When SrAl₂TiO₆ (space group R32) (6 GPa) is calculated with DFT (PBEsol), the mean atomic volume is 10 A^3/atom.
We ran r2SCAN meta-GGA on Co₃Ag (space group Pmmm) (ε_biax = -1.5% in the (001) plane) and found that its calculated band gap is 0.0 eV.
When Cd2HgF6 (space group Immm) (-2% biaxial strain in the (100) plane) is calculated with DFT-LDA, the largest Cd–ligand distance in the first coordination shell is 2.327 Å and the lattice strain Δd/d0 of the (100) planes is 2.695 %.
When SrMnBi₂ (space group I4̄m2) (uniaxially strained by +2.25% along [110]) is calculated with B3LYP (remark: doubtful: the step to a band edge, which was taken from another method's bands, may not hold here), the calculated band gap is 1.1 eV.